Relaxed structures from a DFT study of Ge on Si's site at the Si core of the basal 90° Shockley partial in SiC (P63mc)

They can include metastable forms and reference structures, such as a clean host or a free molecule. Learned potentials proposed many of the starting structures, and made any amorphous part.

The defect in the dipole's cell (C448GeSi447), relaxed in r2SCAN:
896
Lattice="19.5304 -20.1947 -1.4829 17.7455 20.1947 1.5496 0 0 12.3107" pbc="T T T"
C 7.011 -2.979 -0.085
Si 5.333 -2.253 -0.104
C 19.103 -17.969 -0.037
Si 20.901 -17.344 -0.037
C 20.984 -15.45 -0.012
C 15.69 -15.425 -0.016
Si 17.463 -14.801 -0.01
Si 22.776 -14.826 -0.005
C 17.5 -12.908 0.012
C 22.815 -12.921 0.022
Si 15.737 -12.276 0.013
Si 21.042 -12.286 0.02
Si 26.388 -12.314 0.046
C 10.43 -10.416 0.024
C 15.738 -10.396 0.033
C 21.052 -10.391 0.04
Si 13.965 -9.779 0.033
Si 19.273 -9.76 0.041
Si 24.619 -9.747 0.05
C 8.649 -7.951 0.005
Si 10.421 -7.356 0.038
C 31.812 -5.316 0.027
Si 6.935 -4.852 -0.033
Si 28.179 -4.575 0.036
C 33.735 -2.811 -0.009
C 28.169 -2.601 0.001
Si 31.967 -2.149 -0.024
C 26.398 -10.396 0.052
C 13.942 -7.9 0.051
C 19.25 -7.863 0.061
C 24.615 -7.83 0.065
C 29.972 -7.824 0.052
Si 15.697 -7.259 0.061
Si 21.022 -7.231 0.067
Si 26.399 -7.177 0.067
C 10.412 -5.508 0.062
C 15.645 -5.375 0.086
C 20.968 -5.339 0.089
C 26.383 -5.256 0.081
Si 12.139 -4.819 0.085
Si 17.392 -4.728 0.092
Si 22.737 -4.693 0.096
C 12.084 -2.934 0.133
C 17.277 -2.835 0.116
C 22.62 -2.799 0.126
Si 15.482 -2.219 0.126
Si 20.793 -2.188 0.12
Si 26.225 -2.075 0.133
C 20.576 -0.304 0.14
Si 18.769 0.322 0.13
Si 10.321 -2.407 0.156
C 15.255 -0.334 0.153
Si 13.427 0.278 0.199
Si 24.047 0.369 0.196
C 25.841 -0.22 0.302
C 9.897 -0.574 0.453
C 8.309 -0.558 1.1
C 29.621 -0.195 1.302
C 4.437 -2.874 1.447
Si 7.89 -2.391 1.441
Si 2.713 -2.211 1.448
C 2.931 -0.316 1.409
Si 4.759 0.294 1.363
Si 31.412 0.386 1.423
C 4.938 2.185 1.428
Si 6.778 2.768 1.437
Si 18.245 -17.332 1.505
C 23.657 -15.47 1.53
C 18.329 -15.441 1.526
Si 14.834 -14.777 1.527
Si 20.11 -14.811 1.531
C 14.858 -12.894 1.549
Si 7.767 -7.35 1.538
C 7.78 -5.494 1.521
C 30.999 -2.758 1.529
Si 34.669 -2.185 1.523
Si 29.208 -2.051 1.5
C 34.88 -0.291 1.486
Si 36.683 0.334 1.498
C 31.587 2.275 1.497
Si 33.361 2.882 1.51
Si 28.167 3.02 1.525
C 6.82 4.677 1.494
C 28.179 4.868 1.54
Si 29.949 5.451 1.538
Si 10.427 10.439 1.544
C 15.799 12.31 1.529
C 21.099 12.284 1.533
Si 17.583 12.932 1.527
Si 22.871 12.887 1.534
Si 12.241 12.975 1.528
C 17.644 14.825 1.504
C 22.908 14.764 1.51
Si 14.098 15.486 1.502
Si 19.435 15.453 1.499
C 19.554 17.351 1.468
Si 17.81 17.997 1.468
C 20.151 -12.912 1.554
C 25.488 -12.945 1.577
Si 13.093 -12.272 1.55
Si 18.384 -12.282 1.555
Si 23.712 -12.294 1.567
C 13.09 -10.406 1.567
C 18.389 -10.394 1.575
C 23.725 -10.389 1.584
Si 11.316 -9.806 1.565
Si 16.614 -9.765 1.576
Si 21.942 -9.754 1.583
Si 27.29 -9.746 1.595
C 11.303 -7.945 1.576
C 16.588 -7.875 1.596
C 21.928 -7.85 1.602
C 27.295 -7.818 1.602
Si 13.055 -7.298 1.592
Si 18.352 -7.243 1.603
Si 23.706 -7.209 1.608
Si 29.079 -7.17 1.59
C 13.019 -5.424 1.62
C 18.295 -5.355 1.626
C 23.665 -5.31 1.628
C 29.092 -5.235 1.577
Si 9.543 -4.917 1.602
Si 14.752 -4.752 1.629
Si 20.053 -4.714 1.632
Si 30.924 -4.659 1.563
Si 25.445 -4.645 1.631
C 10.51 2.085 1.649
C 21.25 2.227 1.647
C 26.431 2.389 1.638
Si 12.303 2.769 1.648
Si 17.701 2.835 1.641
Si 22.987 2.876 1.646
C 12.236 4.672 1.605
C 17.614 4.724 1.612
C 22.921 4.76 1.611
Si 8.626 5.288 1.561
Si 14.019 5.331 1.604
Si 19.378 5.362 1.608
Si 24.664 5.431 1.596
C 8.635 7.22 1.555
C 13.989 7.238 1.579
C 19.337 7.255 1.583
C 24.643 7.301 1.577
C 29.955 7.32 1.558
Si 12.202 7.864 1.57
Si 17.556 7.878 1.579
Si 22.869 7.894 1.579
Si 28.181 7.921 1.562
C 12.203 9.778 1.551
C 17.546 9.769 1.557
C 22.857 9.767 1.562
Si 15.773 10.407 1.551
Si 21.087 10.396 1.556
Si 26.399 10.38 1.565
C 9.557 -3.087 1.667
C 14.652 -2.86 1.662
C 19.934 -2.821 1.656
C 25.351 -2.746 1.669
Si 12.868 -2.261 1.682
Si 18.125 -2.202 1.657
Si 23.486 -2.157 1.67
C 17.92 -0.317 1.671
C 23.219 -0.279 1.721
Si 16.106 0.308 1.683
Si 21.418 0.337 1.683
C 15.938 2.201 1.651
C 12.577 -0.378 1.764
Si 10.705 0.186 1.892
Si 26.624 0.544 1.883
Si 7.492 0.208 2.747
Si 28.833 0.548 2.805
C 5.62 -0.358 2.874
C 19.103 -17.969 3.041
Si 20.901 -17.344 3.041
Si 6.935 -4.852 3.045
C 7.011 -2.978 2.993
Si 5.333 -2.252 2.973
C 32.238 -0.263 2.976
Si 2.073 0.323 2.957
Si 34.036 0.349 3.02
C 7.685 2.106 2.967
C 2.241 2.214 2.98
C 34.206 2.24 3.046
C 29.009 2.394 3.041
Si 4.055 2.827 2.975
Si 30.768 2.943 3.043
Si 5.93 5.333 3.034
C 14.975 14.841 3.044
C 20.289 14.809 3.043
Si 22.07 15.423 3.04
Si 16.777 15.466 3.039
C 16.895 17.364 3.013
C 20.984 -15.45 3.066
C 15.69 -15.425 3.062
Si 17.463 -14.801 3.068
Si 22.776 -14.826 3.073
C 17.5 -12.908 3.09
C 22.815 -12.921 3.1
Si 15.737 -12.276 3.091
Si 21.042 -12.286 3.098
Si 26.388 -12.314 3.124
C 10.434 -10.416 3.1
C 15.737 -10.396 3.11
C 21.052 -10.391 3.118
C 26.398 -10.396 3.13
Si 13.964 -9.779 3.11
Si 19.273 -9.76 3.118
Si 24.619 -9.747 3.127
C 8.649 -7.951 3.082
C 13.942 -7.9 3.129
C 19.25 -7.863 3.139
C 24.615 -7.83 3.143
C 29.972 -7.824 3.129
Si 10.421 -7.356 3.115
Si 15.697 -7.259 3.138
Si 21.022 -7.231 3.144
Si 26.399 -7.177 3.144
C 10.413 -5.507 3.139
C 31.812 -5.316 3.104
Si 28.179 -4.575 3.114
C 33.736 -2.811 3.069
C 28.169 -2.601 3.079
Si 31.968 -2.149 3.053
Si 9.544 2.693 3.139
C 9.527 4.627 3.118
C 14.934 4.709 3.149
C 25.546 4.832 3.136
C 30.813 4.816 3.071
Si 11.319 5.297 3.133
Si 16.708 5.351 3.145
Si 22.03 5.381 3.145
Si 27.301 5.466 3.09
C 11.309 7.22 3.111
C 16.668 7.25 3.12
C 21.995 7.267 3.122
C 27.296 7.326 3.099
Si 9.53 7.866 3.095
Si 14.882 7.872 3.114
Si 20.218 7.881 3.117
Si 25.52 7.912 3.112
C 9.535 9.789 3.083
C 14.877 9.772 3.091
C 20.205 9.766 3.09
C 25.513 9.773 3.105
Si 13.101 10.417 3.086
Si 18.435 10.403 3.09
Si 23.739 10.386 3.098
C 13.125 12.329 3.069
C 18.457 12.299 3.069
C 23.74 12.26 3.079
Si 14.918 12.945 3.065
Si 20.233 12.919 3.067
C 15.645 -5.375 3.164
C 20.968 -5.339 3.166
C 26.383 -5.256 3.159
Si 12.14 -4.819 3.162
Si 17.392 -4.728 3.169
Si 22.737 -4.693 3.174
C 12.084 -2.934 3.211
C 17.277 -2.836 3.194
C 22.62 -2.799 3.204
Si 10.321 -2.407 3.234
Si 15.481 -2.219 3.203
Si 20.792 -2.188 3.198
Si 26.225 -2.075 3.21
C 15.255 -0.335 3.231
C 20.576 -0.304 3.217
Si 18.769 0.322 3.208
C 13.245 2.17 3.2
C 18.605 2.214 3.184
C 23.867 2.26 3.191
Si 15.019 2.817 3.184
Si 20.357 2.849 3.18
Si 25.57 2.97 3.175
C 20.276 4.734 3.15
Si 13.427 0.278 3.277
Si 24.047 0.369 3.274
C 25.841 -0.22 3.379
C 9.897 -0.573 3.53
C 8.31 -0.557 4.177
C 29.621 -0.195 4.379
Si 4.759 0.294 4.441
C 4.437 -2.872 4.524
Si 7.891 -2.39 4.518
Si 2.713 -2.211 4.526
C 2.931 -0.316 4.487
Si 31.412 0.386 4.501
C 4.938 2.185 4.506
Si 6.778 2.768 4.515
C 19.554 17.354 4.544
Si 17.81 17.998 4.545
C 18.006 19.893 4.519
Si 18.245 -17.332 4.582
C 23.657 -15.47 4.608
C 18.329 -15.441 4.603
Si 14.834 -14.777 4.604
Si 20.11 -14.811 4.608
C 14.858 -12.894 4.626
C 20.151 -12.912 4.632
Si 13.093 -12.272 4.628
Si 18.383 -12.283 4.633
Si 23.712 -12.294 4.645
C 13.09 -10.406 4.645
Si 11.316 -9.807 4.643
Si 7.768 -7.35 4.615
C 7.78 -5.493 4.598
Si 30.924 -4.659 4.64
C 30.999 -2.759 4.606
Si 34.669 -2.185 4.601
Si 29.208 -2.051 4.577
C 34.88 -0.291 4.564
Si 36.683 0.335 4.576
C 31.587 2.275 4.574
Si 33.361 2.882 4.587
Si 28.167 3.02 4.602
C 6.82 4.677 4.571
C 28.18 4.868 4.617
Si 8.626 5.288 4.639
Si 29.949 5.45 4.615
C 8.635 7.22 4.633
C 29.956 7.32 4.636
Si 12.203 7.864 4.648
Si 28.182 7.921 4.639
C 12.205 9.778 4.628
C 17.54 9.769 4.628
C 22.856 9.767 4.641
Si 10.428 10.439 4.622
Si 15.77 10.407 4.625
Si 21.085 10.395 4.62
Si 26.404 10.38 4.641
C 15.798 12.31 4.607
C 21.099 12.284 4.611
Si 17.583 12.932 4.603
Si 22.871 12.887 4.613
Si 12.241 12.975 4.606
C 17.644 14.826 4.581
C 22.908 14.764 4.588
Si 14.099 15.486 4.58
Si 19.433 15.458 4.574
C 25.488 -12.945 4.655
C 18.389 -10.394 4.653
C 23.725 -10.389 4.661
Si 16.614 -9.765 4.654
Si 21.942 -9.754 4.661
Si 27.29 -9.746 4.672
C 11.303 -7.945 4.654
C 16.588 -7.875 4.674
C 21.928 -7.85 4.68
C 27.295 -7.818 4.679
Si 13.054 -7.298 4.67
Si 18.352 -7.243 4.681
Si 23.706 -7.209 4.685
Si 29.079 -7.17 4.667
C 13.019 -5.424 4.697
C 18.295 -5.355 4.704
C 23.665 -5.31 4.706
C 29.092 -5.235 4.654
Si 9.543 -4.917 4.679
Si 14.752 -4.752 4.707
Si 20.053 -4.714 4.71
Si 25.445 -4.645 4.709
C 9.558 -3.086 4.744
C 14.652 -2.86 4.74
C 19.934 -2.821 4.734
C 25.351 -2.746 4.747
Si 18.125 -2.202 4.734
Si 23.486 -2.157 4.747
C 17.92 -0.317 4.748
C 10.51 2.085 4.726
C 15.937 2.2 4.728
C 21.249 2.228 4.724
C 26.431 2.388 4.715
Si 12.304 2.769 4.725
Si 17.7 2.835 4.718
Si 22.987 2.876 4.723
C 12.236 4.672 4.682
C 17.613 4.723 4.689
C 22.921 4.76 4.688
Si 14.02 5.331 4.681
Si 19.377 5.359 4.682
Si 24.664 5.43 4.674
C 13.99 7.239 4.657
C 19.334 7.248 4.654
C 24.644 7.301 4.655
Si 17.555 7.877 4.654
Si 22.869 7.894 4.657
Si 12.868 -2.26 4.76
C 12.577 -0.378 4.842
C 23.219 -0.279 4.799
Si 16.106 0.308 4.761
Si 21.418 0.337 4.761
Si 10.706 0.186 4.97
Si 26.624 0.543 4.961
Si 7.492 0.208 5.824
Si 28.833 0.548 5.883
C 5.62 -0.358 5.952
Si 2.073 0.323 6.035
C 7.685 2.106 6.045
C 19.103 -17.969 6.119
Si 20.901 -17.344 6.119
C 20.984 -15.45 6.143
C 15.69 -15.425 6.139
Si 17.463 -14.801 6.145
Si 6.938 -4.847 6.122
C 7.013 -2.975 6.071
C 33.736 -2.811 6.146
Si 5.334 -2.251 6.051
Si 31.968 -2.15 6.131
C 32.237 -0.263 6.054
Si 34.036 0.349 6.098
C 2.241 2.214 6.058
C 34.206 2.24 6.124
C 29.009 2.394 6.119
Si 4.055 2.827 6.053
Si 30.768 2.943 6.121
C 30.813 4.816 6.149
Si 5.93 5.333 6.111
C 20.174 9.744 6.121
C 13.126 12.329 6.147
C 18.457 12.299 6.146
Si 14.919 12.945 6.143
Si 20.23 12.934 6.139
C 14.976 14.841 6.122
C 20.287 14.819 6.117
Si 22.071 15.427 6.117
Si 16.778 15.466 6.117
C 16.895 17.364 6.09
Si 22.776 -14.826 6.151
C 17.5 -12.908 6.168
C 22.815 -12.921 6.177
Si 15.737 -12.276 6.169
Si 21.042 -12.286 6.176
Si 26.388 -12.314 6.201
C 10.433 -10.416 6.179
C 15.737 -10.397 6.188
C 21.052 -10.391 6.195
C 26.398 -10.396 6.207
Si 13.964 -9.779 6.188
Si 19.272 -9.76 6.196
Si 24.619 -9.747 6.205
C 8.649 -7.952 6.16
C 13.942 -7.9 6.207
C 19.25 -7.863 6.216
C 24.615 -7.83 6.221
C 29.972 -7.824 6.207
Si 10.421 -7.357 6.193
Si 15.697 -7.259 6.216
Si 21.022 -7.231 6.222
Si 26.399 -7.177 6.222
C 10.413 -5.507 6.217
C 15.645 -5.375 6.241
C 20.968 -5.339 6.244
C 26.383 -5.256 6.236
C 31.812 -5.316 6.182
Si 12.139 -4.819 6.24
Si 17.392 -4.728 6.247
Si 28.179 -4.575 6.192
C 28.169 -2.601 6.156
Si 9.544 2.693 6.217
C 9.527 4.627 6.196
C 14.935 4.709 6.227
C 20.275 4.736 6.228
C 25.547 4.829 6.212
Si 11.32 5.297 6.211
Si 16.709 5.352 6.223
Si 22.03 5.38 6.223
Si 27.302 5.465 6.167
C 11.309 7.22 6.188
C 16.67 7.251 6.198
C 21.995 7.267 6.2
C 27.298 7.325 6.176
Si 9.53 7.866 6.173
Si 14.883 7.872 6.192
Si 20.214 7.872 6.187
Si 25.524 7.911 6.189
C 9.536 9.789 6.161
C 14.88 9.772 6.171
C 25.523 9.772 6.179
Si 13.103 10.417 6.165
Si 18.425 10.402 6.159
Si 23.754 10.385 6.171
C 23.74 12.259 6.157
Si 22.737 -4.693 6.251
C 12.084 -2.934 6.288
C 17.277 -2.835 6.271
C 22.62 -2.799 6.281
Si 10.321 -2.407 6.312
Si 15.481 -2.219 6.281
Si 20.792 -2.187 6.276
Si 26.225 -2.075 6.288
C 15.255 -0.334 6.309
C 20.576 -0.304 6.295
Si 18.769 0.322 6.286
C 13.245 2.17 6.277
C 18.605 2.214 6.262
C 23.867 2.259 6.269
Si 15.019 2.817 6.262
Si 20.357 2.85 6.258
Si 25.571 2.968 6.252
Si 13.428 0.278 6.354
Si 24.047 0.369 6.352
C 25.841 -0.22 6.457
C 9.897 -0.573 6.608
C 8.31 -0.556 7.256
C 29.621 -0.195 7.457
Si 4.759 0.294 7.519
C 4.437 -2.871 7.602
Si 7.891 -2.389 7.597
Si 2.713 -2.211 7.605
C 2.931 -0.316 7.565
C 34.88 -0.291 7.642
Si 31.412 0.386 7.579
C 4.938 2.185 7.583
Si 6.778 2.769 7.593
C 6.82 4.677 7.649
C 19.554 17.353 7.623
Si 17.81 17.998 7.624
C 18.006 19.893 7.597
Si 18.245 -17.332 7.66
C 23.657 -15.47 7.686
C 18.329 -15.441 7.681
Si 14.834 -14.777 7.682
Si 20.11 -14.811 7.686
C 14.858 -12.894 7.704
C 20.151 -12.912 7.71
C 25.488 -12.945 7.732
Si 13.093 -12.272 7.706
Si 18.383 -12.282 7.71
Si 23.712 -12.294 7.722
C 13.09 -10.406 7.723
C 18.389 -10.394 7.73
C 23.725 -10.389 7.739
Si 11.316 -9.807 7.721
Si 16.614 -9.765 7.731
Si 21.942 -9.754 7.739
Si 27.29 -9.746 7.75
C 11.303 -7.945 7.732
Si 7.768 -7.35 7.693
Si 13.054 -7.298 7.748
Si 29.079 -7.17 7.745
C 7.78 -5.493 7.676
C 29.092 -5.235 7.732
Si 30.924 -4.659 7.718
C 30.999 -2.758 7.684
Si 34.669 -2.185 7.679
Si 29.208 -2.05 7.655
Si 36.683 0.335 7.653
C 31.587 2.275 7.652
Si 33.361 2.882 7.665
Si 28.167 3.02 7.68
C 28.18 4.868 7.696
Si 8.626 5.288 7.716
Si 29.949 5.45 7.693
C 8.635 7.22 7.711
C 13.991 7.239 7.734
C 19.339 7.257 7.739
C 24.652 7.293 7.733
C 29.956 7.32 7.714
Si 12.203 7.864 7.725
Si 17.558 7.879 7.734
Si 22.88 7.882 7.734
Si 28.182 7.921 7.717
C 22.921 9.744 7.718
C 12.205 9.778 7.706
C 17.55 9.772 7.712
Si 10.428 10.439 7.699
Si 15.775 10.408 7.706
Ge 21.087 10.398 7.712
Si 26.403 10.38 7.721
C 15.799 12.31 7.685
C 21.1 12.353 7.688
Si 17.584 12.931 7.682
Si 22.879 12.903 7.69
Si 12.241 12.975 7.683
C 17.644 14.825 7.66
C 22.913 14.775 7.666
Si 14.099 15.485 7.657
Si 19.434 15.457 7.655
C 16.588 -7.875 7.752
C 21.928 -7.85 7.758
C 27.295 -7.818 7.757
Si 18.352 -7.243 7.758
Si 23.706 -7.209 7.763
C 13.019 -5.424 7.775
C 18.295 -5.355 7.781
C 23.665 -5.31 7.783
Si 9.543 -4.917 7.757
Si 14.752 -4.752 7.785
Si 20.053 -4.714 7.787
Si 25.445 -4.645 7.787
C 9.558 -3.086 7.822
C 14.652 -2.86 7.817
C 19.934 -2.821 7.812
C 25.351 -2.746 7.824
Si 12.868 -2.26 7.837
Si 18.125 -2.202 7.812
Si 23.486 -2.157 7.825
C 17.92 -0.317 7.826
Si 16.106 0.308 7.839
Si 21.418 0.338 7.838
C 10.51 2.085 7.804
C 15.938 2.201 7.806
C 21.249 2.229 7.802
C 26.431 2.389 7.794
Si 12.304 2.769 7.803
Si 17.701 2.836 7.796
Si 22.987 2.876 7.801
C 12.236 4.672 7.76
C 17.614 4.725 7.767
C 22.922 4.76 7.766
Si 14.02 5.331 7.759
Si 19.379 5.363 7.763
Si 24.668 5.426 7.751
C 12.577 -0.378 7.92
C 23.219 -0.279 7.877
Si 10.706 0.186 8.048
Si 26.624 0.543 8.038
Si 7.492 0.208 8.902
C 5.62 -0.358 9.03
Si 28.833 0.548 8.961
C 7.011 -2.978 9.148
Si 5.333 -2.251 9.129
C 32.237 -0.263 9.131
Si 2.073 0.323 9.113
C 7.685 2.106 9.123
C 2.241 2.214 9.136
Si 4.055 2.827 9.131
C 19.103 -17.969 9.196
Si 20.901 -17.344 9.196
C 20.984 -15.45 9.221
C 15.69 -15.424 9.217
Si 17.463 -14.801 9.223
Si 22.776 -14.826 9.228
C 17.5 -12.908 9.245
Si 15.737 -12.276 9.247
C 8.649 -7.951 9.238
Si 6.935 -4.852 9.2
C 33.736 -2.811 9.224
C 28.169 -2.601 9.234
Si 31.968 -2.149 9.209
Si 34.036 0.349 9.176
C 34.206 2.24 9.202
C 29.009 2.394 9.197
Si 30.768 2.943 9.199
C 30.813 4.816 9.227
Si 5.93 5.333 9.189
Si 27.302 5.465 9.246
C 9.536 9.789 9.238
C 14.88 9.772 9.249
Si 13.103 10.417 9.242
C 13.126 12.329 9.225
C 18.457 12.299 9.225
C 23.74 12.259 9.233
Si 14.919 12.945 9.22
Si 20.23 12.935 9.229
C 14.976 14.841 9.2
C 20.287 14.82 9.203
Si 22.071 15.427 9.196
Si 16.778 15.466 9.195
C 16.895 17.364 9.168
C 22.815 -12.921 9.255
Si 21.042 -12.286 9.253
Si 26.388 -12.314 9.279
C 10.434 -10.416 9.258
C 15.737 -10.396 9.266
C 21.052 -10.391 9.273
C 26.398 -10.396 9.285
Si 13.964 -9.779 9.266
Si 19.273 -9.76 9.274
Si 24.619 -9.747 9.283
C 13.942 -7.9 9.284
C 19.25 -7.863 9.294
C 24.615 -7.83 9.298
C 29.972 -7.824 9.285
Si 10.421 -7.356 9.271
Si 15.697 -7.259 9.294
Si 21.022 -7.231 9.3
Si 26.399 -7.177 9.3
C 10.413 -5.507 9.295
C 15.645 -5.375 9.319
C 20.968 -5.339 9.322
C 26.383 -5.256 9.314
C 31.812 -5.316 9.26
Si 12.139 -4.819 9.318
Si 17.392 -4.728 9.325
Si 22.737 -4.693 9.329
Si 28.179 -4.575 9.269
C 17.277 -2.835 9.349
C 18.605 2.214 9.339
C 23.867 2.259 9.347
Si 9.544 2.693 9.294
Si 15.019 2.817 9.34
Si 20.357 2.85 9.336
Si 25.571 2.969 9.331
C 9.527 4.627 9.274
C 14.935 4.709 9.304
C 20.275 4.736 9.307
C 25.547 4.829 9.292
Si 11.32 5.297 9.289
Si 16.709 5.352 9.301
Si 22.031 5.38 9.301
C 11.309 7.22 9.266
C 16.67 7.251 9.276
C 21.995 7.267 9.277
C 27.298 7.325 9.255
Si 9.53 7.866 9.25
Si 14.883 7.872 9.27
Si 20.213 7.871 9.283
Si 25.524 7.911 9.268
C 20.174 9.744 9.31
C 25.523 9.772 9.265
Si 18.425 10.402 9.258
Si 23.754 10.385 9.259
C 12.084 -2.934 9.366
C 22.62 -2.799 9.359
Si 10.321 -2.407 9.39
Si 15.481 -2.219 9.359
Si 20.792 -2.187 9.353
Si 26.225 -2.075 9.366
C 15.255 -0.334 9.386
C 20.576 -0.304 9.373
Si 13.428 0.278 9.432
Si 18.769 0.322 9.363
Si 24.047 0.369 9.429
C 13.245 2.17 9.355
C 25.841 -0.22 9.534
C 9.897 -0.573 9.686
C 8.309 -0.558 10.333
C 29.621 -0.195 10.535
C 2.931 -0.316 10.643
Si 4.759 0.294 10.597
Si 18.245 -17.332 10.738
C 4.437 -2.874 10.679
Si 7.89 -2.391 10.674
Si 2.713 -2.211 10.683
Si 29.208 -2.051 10.733
C 34.88 -0.291 10.72
Si 36.683 0.334 10.731
Si 31.412 0.386 10.656
C 4.938 2.185 10.661
C 31.587 2.275 10.73
Si 6.778 2.769 10.67
Si 33.361 2.882 10.743
C 6.82 4.677 10.727
C 17.644 14.826 10.738
C 22.908 14.765 10.743
Si 14.099 15.486 10.735
Si 19.433 15.458 10.735
C 19.553 17.354 10.702
Si 17.81 17.998 10.702
C 18.006 19.894 10.674
C 23.657 -15.47 10.763
C 18.329 -15.441 10.758
Si 14.834 -14.777 10.76
Si 20.11 -14.811 10.764
C 14.858 -12.894 10.782
C 20.151 -12.912 10.787
C 25.488 -12.945 10.81
Si 13.093 -12.272 10.784
Si 18.384 -12.282 10.788
Si 23.712 -12.294 10.8
C 13.09 -10.406 10.801
C 18.389 -10.394 10.808
C 23.725 -10.389 10.817
Si 11.316 -9.806 10.799
Si 16.614 -9.765 10.809
Si 21.942 -9.754 10.816
Si 27.29 -9.746 10.827
C 11.303 -7.945 10.81
C 16.588 -7.875 10.829
C 21.928 -7.85 10.835
C 27.295 -7.818 10.835
Si 7.767 -7.35 10.771
Si 13.055 -7.298 10.826
Si 18.352 -7.243 10.836
Si 23.706 -7.209 10.841
Si 29.079 -7.17 10.823
C 7.78 -5.494 10.753
C 29.092 -5.235 10.81
Si 9.542 -4.917 10.835
Si 30.924 -4.659 10.796
C 30.999 -2.759 10.761
Si 34.669 -2.185 10.756
Si 28.167 3.02 10.758
C 12.236 4.672 10.837
C 17.613 4.723 10.845
C 22.921 4.76 10.844
C 28.18 4.868 10.774
Si 8.626 5.288 10.794
Si 14.02 5.331 10.837
Si 19.377 5.36 10.844
Si 24.664 5.43 10.829
Si 29.949 5.451 10.771
C 8.635 7.22 10.788
C 13.99 7.239 10.812
C 19.334 7.249 10.823
C 24.644 7.301 10.81
C 29.956 7.32 10.792
Si 12.203 7.864 10.803
Si 17.555 7.877 10.814
Si 22.869 7.894 10.812
Si 28.182 7.921 10.796
C 12.204 9.778 10.783
C 17.539 9.769 10.797
C 22.856 9.767 10.795
Si 10.428 10.439 10.777
Si 15.77 10.407 10.787
Si 21.085 10.395 10.803
Si 26.404 10.38 10.801
C 15.798 12.31 10.763
C 21.099 12.284 10.766
Si 17.583 12.932 10.76
Si 22.871 12.887 10.767
Si 12.241 12.975 10.761
C 13.019 -5.424 10.853
C 18.295 -5.355 10.859
C 23.665 -5.31 10.861
Si 14.752 -4.752 10.863
Si 20.053 -4.714 10.865
Si 25.445 -4.645 10.864
C 9.557 -3.087 10.899
C 14.652 -2.86 10.895
C 19.934 -2.821 10.889
C 25.351 -2.746 10.902
Si 12.868 -2.261 10.915
Si 18.125 -2.202 10.889
Si 23.486 -2.157 10.903
C 17.92 -0.317 10.904
Si 16.106 0.308 10.916
Si 21.418 0.337 10.916
C 10.51 2.085 10.882
C 15.937 2.2 10.884
C 21.249 2.228 10.88
C 26.431 2.389 10.872
Si 12.304 2.769 10.881
Si 17.7 2.835 10.874
Si 22.987 2.876 10.879
C 12.577 -0.378 10.997
C 23.219 -0.279 10.955
Si 10.705 0.186 11.125
Si 26.624 0.544 11.116
Si 7.492 0.207 11.98
Si 28.833 0.548 12.039
C 5.62 -0.359 12.107
C 32.237 -0.263 12.209
Si 2.073 0.323 12.19
C 7.685 2.106 12.2
C 2.241 2.214 12.213
Si 4.055 2.827 12.208
C 16.895 17.364 12.246
Si 34.036 0.349 12.253
C 34.206 2.24 12.279
C 29.009 2.394 12.275
Si 30.768 2.943 12.276
C 30.813 4.816 12.304
Si 5.93 5.333 12.267
Si 27.301 5.466 12.323
C 11.309 7.22 12.343
C 27.296 7.326 12.332
Si 9.53 7.866 12.328
Si 14.882 7.872 12.348
Si 25.52 7.912 12.345
C 9.535 9.789 12.316
C 14.876 9.772 12.328
C 20.205 9.766 12.339
C 25.513 9.773 12.339
Si 13.101 10.417 12.32
Si 18.435 10.403 12.327
Si 23.739 10.386 12.331
C 13.125 12.329 12.303
C 18.457 12.299 12.303
C 23.74 12.26 12.312
Si 14.918 12.945 12.298
Si 20.233 12.919 12.301
C 14.975 14.841 12.278
C 20.289 14.809 12.277
Si 22.07 15.423 12.273
Si 16.777 15.466 12.273
C 13.245 2.17 12.433
C 18.605 2.214 12.417
C 23.867 2.26 12.424
Si 9.544 2.692 12.372
Si 15.019 2.817 12.417
Si 20.357 2.849 12.414
Si 25.57 2.97 12.408
C 9.527 4.627 12.351
C 14.934 4.709 12.382
C 20.276 4.734 12.385
C 25.546 4.832 12.369
Si 11.319 5.296 12.366
Si 16.708 5.351 12.379
Si 22.03 5.381 12.379
C 16.668 7.25 12.355
C 21.995 7.267 12.355
Si 20.218 7.881 12.354
C 18.007 19.893 13.752
